First-principles data

Task: estimate the HSE06 + transition-state theory with a kT/h prefactor result for a Si dangling bond (backed by three Si) near the interface of Al2O3 on Si(001) (0.9 Å into the Si from interface 1, the upper (001) face of Si against Al2O3, total charge 0, reaction: Si• + HF → Si-F + H) (remark: one path at one site in one model; the released atom ends up bonded, not free; more than one step, with one saddle converged; not checked against measurements).
Answer: log10 k_−1 (k_−1 in s⁻¹, reverse step, ZPE-corrected) at 125 °C 7.9 and log10 k_−1 (k_−1 in s⁻¹, reverse step, ZPE-corrected) at 400 °C 10.2

Task: estimate the r2SCAN + transition-state theory with a kT/h prefactor result for O vacancy near the amorphous HfO₂/amorphous InGaZn₄O₇ interface (1.8 Å into the amorphous HfO2 from interface 1, total charge 0, reaction: the O vacancy + H2 → 2 H on its cations) (remark: one path at one site in one model; may include a change elsewhere in the stack; not checked against measurements).
Answer: log10 k_−1 (k_−1 in s⁻¹, reverse step, ZPE-corrected) at 125 °C -5.0 and log10 k_−1 (k_−1 in s⁻¹, reverse step, ZPE-corrected) at 400 °C 2.6

Task: estimate the RPBE + transition-state theory with a kT/h prefactor result for an N(Si)2 dangling-bond defect near the interfaces of Si₃N₄ with the polar faces of Al₀.₂₅Ga₀.₇₅N (1.8 Å into the amorphous Si3N4 from interface 2, the N face, (000-1), of Al0.25Ga0.75N against Si3N4, total charge 0, reaction: among the atoms of N• + H2, a step that breaks N-H and N-H and forms N-Si, N-H and Si-H) (remark: one path at one site in one model; a more direct path may be much lower; the products have a lower arrangement; not checked against measurements).
Answer: log10 k_−1 (k_−1 in s⁻¹, reverse step, ZPE-corrected) at 125 °C 9.6 and log10 k_−1 (k_−1 in s⁻¹, reverse step, ZPE-corrected) at 400 °C 11.2

Q: What does RPBE + transition-state theory with a kT/h prefactor give for a germanium dangling bond back-bonded to three oxygen atoms near the interface of GeO₂ with Ge(001) (3.7 Å into the amorphous GeO2 from interface 2, total charge 0, reaction: Ge-H + H′2 → Ge-H′ + HH′) (remark: one path at one site in one model; the products have a lower arrangement; not checked against measurements)?
A: The log10 k_−1 (k_−1 in s⁻¹, reverse step, ZPE-corrected) at 125 °C is -21.8 and the log10 k_−1 (k_−1 in s⁻¹, reverse step, ZPE-corrected) at 400 °C is -7.4.

Task: estimate the HISS + transition-state theory with a kT/h prefactor result for near-interface Si dangling bond (back bonds: 2 Si, 1 O) in a HfO₂/SiO₂/Si(001) stack (0.6 Å into the Si from interface 1, the upper (001) face of Si against SiO2, total charge 0, reaction: Si• + HF → Si-F + H) (remark: one path at one site in one model; the released atom ends up bonded, not free; not checked against measurements).
Answer: log10 k_−1 (k_−1 in s⁻¹, reverse step, ZPE-corrected) at 125 °C -9.6 and log10 k_−1 (k_−1 in s⁻¹, reverse step, ZPE-corrected) at 400 °C -0.2

Task: estimate the LC-ωPBE + transition-state theory with a kT/h prefactor result for a •N=Si2 center near the interface of Si₂N₂O on Si(001) (4.6 Å into the amorphous Si2N2O from interface 1, total charge 0, reaction: N• + H2 → N-H + H) (remark: one path at one site in one model; not checked against measurements).
Answer: log10 k_−1 (k_−1 in s⁻¹, reverse step, ZPE-corrected) at 125 °C 4.7 and log10 k_−1 (k_−1 in s⁻¹, reverse step, ZPE-corrected) at 400 °C 8.3

Q: What does r2SCAN + transition-state theory with a kT/h prefactor give for an O vacancy near the interface of amorphous Al2O3 on amorphous InGaZn4O7 (0.2 Å into the amorphous InGaZn4O7 from interface 2, total charge +1, reaction: H in the O vacancy → the vacancy + H on a nearby anion) (remark: one path at one site in one model; may include a change elsewhere in the stack; the end differs between HSE06 and r2SCAN; not checked against measurements)?
A: The log10 k_−1 (k_−1 in s⁻¹, reverse step, ZPE-corrected) at 125 °C is -2.2 and the log10 k_−1 (k_−1 in s⁻¹, reverse step, ZPE-corrected) at 400 °C is 4.2.

Task: estimate the r2SCAN + transition-state theory with a kT/h prefactor result for an O vacancy near the interface of amorphous HfO2 on amorphous In2O3 (0.0 Å into the amorphous HfO2 from interface 1, total charge +2, reaction: H in the O vacancy + H on a nearby anion → the vacancy + H2) (remark: one path at one site in one model; an end point may not be fully relaxed; may include a change elsewhere in the stack; not checked against measurements).
Answer: log10 k_−1 (k_−1 in s⁻¹, reverse step, ZPE-corrected) at 125 °C 10.7 and log10 k_−1 (k_−1 in s⁻¹, reverse step, ZPE-corrected) at 400 °C 11.8

Task: estimate the r2SCAN+rVV10 + transition-state theory with a kT/h prefactor result for O vacancy near the amorphous HfO₂/amorphous Al₂O₃ interface (0.9 Å into the amorphous Al2O3 from interface 1, total charge 0, reaction: the O vacancy + H2 → 2 H on its cations) (remark: one path at one site in one model; the products have a lower arrangement; not checked against measurements).
Answer: log10 k_−1 (k_−1 in s⁻¹, reverse step, ZPE-corrected) at 125 °C -1.7 and log10 k_−1 (k_−1 in s⁻¹, reverse step, ZPE-corrected) at 400 °C 4.5

Task: estimate the HISS + transition-state theory with a kT/h prefactor result for an O vacancy near the interface of amorphous Y2O3 on amorphous SiO2 (0.7 Å into the amorphous Y2O3 from interface 1, total charge +1, reaction: H in the O vacancy → the vacancy + H on a nearby anion) (remark: one path at one site in one model; the products have a lower arrangement; not checked against measurements).
Answer: log10 k_−1 (k_−1 in s⁻¹, reverse step, ZPE-corrected) at 125 °C 3.4 and log10 k_−1 (k_−1 in s⁻¹, reverse step, ZPE-corrected) at 400 °C 7.5

Task: estimate the HISS + transition-state theory with a kT/h prefactor result for O vacancy near the amorphous HfO₂/amorphous InGaZnO₄ interface (2.0 Å into the amorphous InGaZnO4 from interface 2, total charge +1, reaction: H in the O vacancy → the vacancy + H on a nearby anion) (remark: one path at one site in one model; not checked against measurements).
Answer: log10 k_−1 (k_−1 in s⁻¹, reverse step, ZPE-corrected) at 125 °C -5.2 and log10 k_−1 (k_−1 in s⁻¹, reverse step, ZPE-corrected) at 400 °C 2.4

Q: What does HISS + transition-state theory with a kT/h prefactor give for a regular Si-O bond near the interface of amorphous HfO2 on amorphous SiO2 (1.3 Å into the amorphous SiO2 from interface 1, total charge 0, reaction: Si-O + H2 → Si-H + H-O) (remark: one path at one site in one model; the products have a lower arrangement; not checked against measurements)?
A: The log10 k_−1 (k_−1 in s⁻¹, reverse step, ZPE-corrected) at 125 °C is 1.0 and the log10 k_−1 (k_−1 in s⁻¹, reverse step, ZPE-corrected) at 400 °C is 6.1.

Task: estimate the r2SCAN+rVV10 + transition-state theory with a kT/h prefactor result for the •C≡Si3 defect near the Al₂O₃/4H-SiC(0001) interface (0.9 Å into the 4H-SiC from interface 2, the C face, (000-1), of 4H-SiC against Al2O3, total charge 0, reaction: C• + H2 → C-H + H) (remark: one path at one site in one model; the released atom ends up bonded, not free; the products have a lower arrangement; the same calculation in HSE06 missed its lab check).
Answer: log10 k_−1 (k_−1 in s⁻¹, reverse step, ZPE-corrected) at 125 °C 10.4 and log10 k_−1 (k_−1 in s⁻¹, reverse step, ZPE-corrected) at 400 °C 11.7

Q: What does r2SCAN + transition-state theory with a kT/h prefactor give for a Si dangling bond (backed by two Si and one Ge, a centre of the Pb family) near the interface of SiO₂/Si₀.₇₅Ge₀.₂₅(001) strained to Si (0.9 Å into the Si0.75Ge0.25 from interface 1, total charge 0, reaction: Si-H + HF → Si-F + H2) (remark: one path at one site in one model; the products have a lower arrangement; not checked against measurements)?
A: The log10 k_−1 (k_−1 in s⁻¹, reverse step, ZPE-corrected) at 125 °C is -12.0 and the log10 k_−1 (k_−1 in s⁻¹, reverse step, ZPE-corrected) at 400 °C is -1.6.

Task: estimate the r2SCAN+rVV10 + transition-state theory with a kT/h prefactor result for O vacancy near the amorphous Al₂O₃/amorphous InGa₃Zn₂O₈ interface (0.3 Å into the amorphous InGa3Zn2O8 from interface 1, total charge 0, reaction: the O vacancy + H2 → 2 H on its cations) (remark: one path at one site in one model; the products have a lower arrangement; not checked against measurements).
Answer: log10 k_−1 (k_−1 in s⁻¹, reverse step, ZPE-corrected) at 125 °C 4.8 and log10 k_−1 (k_−1 in s⁻¹, reverse step, ZPE-corrected) at 400 °C 8.3

Task: estimate the HSE06 + transition-state theory with a kT/h prefactor result for O vacancy near the amorphous SiO₂/amorphous InGaZnO₄ interface (0.7 Å into the amorphous InGaZnO4 from interface 2, total charge +1, reaction: H in the O vacancy → the vacancy + H on a nearby anion) (remark: one path at one site in one model; the products have a lower arrangement; not checked against measurements).
Answer: log10 k_−1 (k_−1 in s⁻¹, reverse step, ZPE-corrected) at 125 °C 2.3 and log10 k_−1 (k_−1 in s⁻¹, reverse step, ZPE-corrected) at 400 °C 6.8

Task: estimate the HSE06 + transition-state theory with a kT/h prefactor result for a Si dangling bond (backed by one Ge, one O and one Si) near the interface of HfO₂/SiO₂ on Si₀.₇₅Ge₀.₂₅(001) strained to Si (0.6 Å into the Si0.75Ge0.25 from interface 1, the upper (001) face of Si0.75Ge0.25 against SiO2, total charge 0, reaction: Si• + NH3 → Si-NH2 + H) (remark: one path at one site in one model; the bonds that change differ from those named; the released atom ends up bonded, not free; the products have a lower arrangement; not checked against measurements).
Answer: log10 k_−1 (k_−1 in s⁻¹, reverse step, ZPE-corrected) at 125 °C 11.0 and log10 k_−1 (k_−1 in s⁻¹, reverse step, ZPE-corrected) at 400 °C 12.0

Task: estimate the RPBE + transition-state theory with a kT/h prefactor result for a near-interface O vacancy in interface model 2 of SiO₂ on Si(001) (1.4 Å into the amorphous SiO2 from interface 1, total charge 0, reaction: Si-Si + H2O → Si-OH + H-Si) (remark: one path at one site in one model; not checked against measurements).
Answer: log10 k_−1 (k_−1 in s⁻¹, reverse step, ZPE-corrected) at 125 °C -13.8 and log10 k_−1 (k_−1 in s⁻¹, reverse step, ZPE-corrected) at 400 °C -2.7

Task: estimate the HSE06+D3(BJ) + transition-state theory with a kT/h prefactor result for an O vacancy near the interface between amorphous HfO₂ and monolayer WS₂, HfO₂ on top (3.2 Å into the amorphous HfO2 from interface 1, total charge +1, reaction: H in the O vacancy → the vacancy + H on a nearby anion) (remark: one path at one site in one model; the products have a lower arrangement; not checked against measurements).
Answer: log10 k_−1 (k_−1 in s⁻¹, reverse step, ZPE-corrected) at 125 °C 8.8 and log10 k_−1 (k_−1 in s⁻¹, reverse step, ZPE-corrected) at 400 °C 10.7

Q: What does RPBE + transition-state theory with a kT/h prefactor give for a N3≡Ga• dangling bond near the Al₂O₃/Al₀.₂₅Ga₀.₇₅N(0001) interface (0.9 Å into the Al0.25Ga0.75N from interface 1, the Ga face, (0001), of Al0.25Ga0.75N against Al2O3, total charge 0, reaction: Ga• + HCl → Ga-Cl + H) (remark: one path at one site in one model; the released atom ends up bonded, not free; not checked against measurements)?
A: The log10 k_−1 (k_−1 in s⁻¹, reverse step, ZPE-corrected) at 125 °C is 6.9 and the log10 k_−1 (k_−1 in s⁻¹, reverse step, ZPE-corrected) at 400 °C is 9.6.

Task: estimate the r2SCAN + transition-state theory with a kT/h prefactor result for O vacancy near the amorphous HfO₂/amorphous In₃GaZn₂O₈ interface (1.2 Å into the amorphous HfO2 from interface 2, total charge +2, reaction: H in the O vacancy + H on a nearby anion → the vacancy + H2) (remark: one path at one site in one model; an end point may not be fully relaxed; may include a change elsewhere in the stack; not checked against measurements).
Answer: log10 k_−1 (k_−1 in s⁻¹, reverse step, ZPE-corrected) at 125 °C 7.6 and log10 k_−1 (k_−1 in s⁻¹, reverse step, ZPE-corrected) at 400 °C 10.0

Q: What does r2SCAN + transition-state theory with a kT/h prefactor give for a V_O centre in the near-interface region of Al₂O₃ on cation-terminated In₀.₅Ga₀.₅As(001) (0.1 Å into the In0.5Ga0.5As from interface 1, the upper cation-terminated (001) face of In0.5Ga0.5As against Al2O3, total charge 0, reaction: the O vacancy + H2 → 2 H on its cations) (remark: one path at one site in one model; an end point may not be fully relaxed; the path dips below its end; not checked against measurements)?
A: The log10 k_−1 (k_−1 in s⁻¹, reverse step, ZPE-corrected) at 125 °C is 3.4 and the log10 k_−1 (k_−1 in s⁻¹, reverse step, ZPE-corrected) at 400 °C is 7.5.

Q: What does LC-ωPBE + transition-state theory with a kT/h prefactor give for a •N=Si2 center near the interface of Si₄O₅N₂ on Si(001) (4.6 Å into the amorphous Si4O5N2 from interface 2, total charge 0, reaction: N• + H2 → N-H + H) (remark: one path at one site in one model; not checked against measurements)?
A: The log10 k_−1 (k_−1 in s⁻¹, reverse step, ZPE-corrected) at 125 °C is 1.1 and the log10 k_−1 (k_−1 in s⁻¹, reverse step, ZPE-corrected) at 400 °C is 6.1.

Q: What does HISS + transition-state theory with a kT/h prefactor give for a regular O atom near the interface of amorphous Al₂O₃ on cubic bixbyite (Ia3̄) In₂O₃(001) (3.1 Å into the amorphous Al2O3 from interface 2, total charge +1, reaction: O-H → H on another O, sought towards the channel's middle) (remark: one path at one site in one model; may include a change elsewhere in the stack; the products have a lower arrangement; not checked against measurements)?
A: The log10 k_−1 (k_−1 in s⁻¹, reverse step, ZPE-corrected) at 125 °C is 5.7 and the log10 k_−1 (k_−1 in s⁻¹, reverse step, ZPE-corrected) at 400 °C is 8.8.